formula	symmetry	method	result
RbBiTe<sub>2</sub>	P6<sub>3</sub>/mmc	PBEsol	c<sub>33</sub> 45.20 GPa; c<sub>44</sub> 17.22 GPa
BaMg<sub>2</sub>Bi<sub>2</sub>	P-3m1	PBE	c<sub>33</sub> 57.32 GPa; c<sub>44</sub> 22.52 GPa; isotropic Poisson ratio (VRH) 0.232; longitudinal acoustic velocity (polycrystalline average) 3.225 km s⁻¹; polycrystalline shear wave velocity 1.905 km s⁻¹; Θ<sub>D</sub> (elastic) 192.1 K